{"compound": "C solute in an interstitial site of the asymmetric Σ17 (61.9°) (1 -5 5)/(-7 -1 1) grain boundary of bcc Mo", "system": "stability rank 54 (of 64 sites, from the most stable down) by ML interatomic potential, 0.71 solute atoms per nm² of area", "method": "DFT (PBEsol)", "remark": "not checked against measurements", "binding energy relative to the solute's most stable bulk Mo site, negative when bound [eV]": -0.15}